formula & functional & shortest distance to an Cu atom at the transition state of the lowest-barrier hop [Å] & saddle-point height over the outermost atom of the clean surface, lowest-energy hopping path [Å] & Bader charge at the transition state for the most favourable hop [e] & absolute Hirshfeld spin moment of the adatom at the saddle point of the easiest hop [Bohr magnetons] \\
\hline
isolated Al adatom on strained Cu(100) (in-plane ε_xx = ε_yy = −3%) & r2SCAN+rVV10 & 2.33 & 1.92 & 0.82 & 0.00 \\